DFT results

monoclinic HfO2, hafnium-site tin, charge 0, atom: O with 1 Sn at 2.11 Å and 3 Hf at 2.18 to 2.28 Å, 2.1 Å from the defect; DFT (r2SCAN); QTAIM atomic charge of O in the ground state -1.33 e; defect-induced change in the Bader charge on oxygen 0.02 e
(101) surface of α-cristobalite SiO2 with a single-silanol density of 4.9 nm⁻², surface O atom (bonded to Si, and to Hf of the adsorbate; 0.4 Å below the adsorbate-free surface's top heavy atom) beside the adsorbed product of the step Hf-O-H* + AlMe3 → Hf-O-AlMe2* + CH4 (earlier: HfCl4 binds at O-H and loses Cl as HCl, then H2O replaces the grafted group's Cl with OH, releasing HCl (three times)), surface coverage 0.61 nm⁻²; r2SCAN on r2SCAN+rVV10 geometries (remark: the product may have lower forms); atoms-in-molecules (AIM) charge on O in the ground state -1.44 e; atoms-in-molecules (AIM) charge on O with the core vacancy present and its charge counted -0.82 e
alpha-Al2O3, aluminum-site carbon adjacent to aluminum-site silicon, charge +2, atom: O with 1 C at 1.30 Å and 1 Al at 2.02 Å, 1.3 Å from the defect; DFT (r2SCAN); QTAIM atomic charge of O in the ground state -1.38 e; defect-induced change in the Bader charge on oxygen 0.29 e